Simulation summary

Compound & Symmetry & Case & Functional & Relative energy vs. Pmm2 ordering [meV per atom] \\
\hline
ordered GaAs0.25Sb0.75 & Fmm2, No. 42 & Amm2 chemical order, 50% hetero-pairs & PBE & -2.505 \\